crystal  space group  case  theory  result
Ta10Mo7S2  I4/mmm, no. 139  -  r²SCAN+rVV10  cell volume per atom 17 Å³ per atom
Cs2Ge2SiO7  C2  -  r²SCAN+rVV10  enthalpy of formation -2.2 eV atom⁻¹
CaHf2N2  P3m1, no. 156  -  r2SCAN  calculated bandgap energy 0.0 eV
Zr3In  I4/mmm  (001) surface  the study of adsorption in HSE06+D4 (starting from r²SCAN's structures)  ΔE_ads of H (HSE06-D4) -1.31 eV
NiPdTe2Se2  Pm, no. 6  -  r²SCAN+rVV10  rigidity modulus 28 GPa; elastic modulus 74 GPa
Ta2CrFeC3  Cm, no. 8  -  r2SCAN  net magnetization 0.0 μB/atom
CaFe2Ni3  P6/mmm, no. 191  -  r2SCAN  maximum local magnetic moment 3.00 μ_B; saturation magnetization 1.03 T; abs(P(E_F)) 37 %; ferromagnetic stabilization energy relative to the lowest competing magnetic order 70 meV per magnetic atom
CF2  Pnma  -  r2SCAN  electronic contribution to the dielectric constant from r2SCAN 2.10